Computed values

Crystal, Symmetry, System, observed, Theory, Remark, Surface energy [J/m²]
rock-salt TiN, Fm-3m, "(001) surface, 18.8 Å film", -, DFT-LDA, -, 1.65
brookite TiO2, -, "(010) surface, 9.3 Å thick film", "TiO2 (brookite, Pbca): mean surface energy 1 J/m² (calorimetry)", CHGNet 0.3.0 (machine-learned potential), -, 0.72
AlInAsSb, "R3m, no. 160", "(11-20) surface, 8.6 Å thick film", -, GGA-PBEsol, -, 0.44
Pb5Se3Te2, "C2/m, no. 12", "(100) surface, 12.7 Å thick film", -, rSCAN, doubtful: it includes the strain energy of another functional's geometry, 0.34
MgIn2HfO6, P-3m1, "(11-20) surface, 7.0 Å film", -, GGA-PBEsol, -, 0.86
HfTiO4, I-4m2, "(100) surface, 7.8 Å film", -, r2SCAN+rVV10, doubtful: it includes the strain energy of another functional's geometry, 1.05
rock salt BaTe, -, "(110) surface, 14.7 Å thick film", -, GGA-PBEsol, -, 0.56
InGaP2, P3m1, "(11-20) surface, 4.0 Å film", -, PET-OMat-S (machine-learned potential), -, 0.45
Ti2CN, "R-3m, no. 166", "(11-20) surface, 7.5 Å thick film", -, GGA-PBEsol, -, 3.46
Fe, Fm-3m, "(111) surface, 9.8 Å film", Fe (phase not stated): mean surface energy 1.95 J/m² (crystal-vapor), DFT-LDA, doubtful, 3.53
PtPdTe2, "R3m, no. 160", "(11-20) surface, 4.0 Å thick film", -, GGA-PBE, -, 0.44
Ni2LuB2C, "I4/mmm, no. 139", "(100) surface, 3.5 Å thick film", -, r²SCAN, doubtful: it includes the strain energy of another functional's geometry, 2.36
MnFeNi2, I-4m2, "(100) surface, 7.0 Å film", -, GGA-PBEsol, not the ground state, 2.47
SnO2, P3121, "(0001) surface, 10.4 Å film", -, PET-MAD-S 1.6 (machine-learned potential), -, 0.65
MnKS2, "C2/c, no. 15", "(001) surface, 9.7 Å thick film", -, GGA-PBE, -, 0.53
trirutile MgSb2O6, -, "(100) surface, 9.4 Å thick film", -, r²SCAN, -, 1.47
Pb2SeTe, "Pmc21, no. 26", "(110) surface, 15.9 Å thick film", -, GGA-PBEsol, doubtful, 0.15
BAlP2, "R3m, no. 160", "(11-20) surface, 5.3 Å thick film", -, GGA-PBE, doubtful: it includes the strain energy of another functional's geometry, 0.72
NiFeMn, "P3m1, no. 156", "(11-20) surface, 6.1 Å thick film", -, GGA-PBEsol, doubtful, 3.26
Ni, -, "(001) surface, 6.9 Å thick film", Ni (Fm-3m): mean surface energy 2.28 J/m² (solid-vapor surface), GGA-PBE, doubtful: it includes the strain energy of another functional's geometry, 2.25
BiNbTe4, Imma, "(110) surface, 11.4 Å film", -, AM05, doubtful: it includes the strain energy of another functional's geometry, 0.21
Pb3Si5, "R3m, no. 160", "(11-20) surface, 6.4 Å thick film", -, DFT-LDA, doubtful: it includes the strain energy of another functional's geometry, 0.68
WMoSi4, P4/mmm, "(110) surface, 6.8 Å film", -, SevenNet-l3i5 (machine-learned potential), -, 1.68
TaTiN, "Cmmm, no. 65", "(100) surface, 7.0 Å thick film", -, PET-OMat-S (machine-learned potential), -, 2.27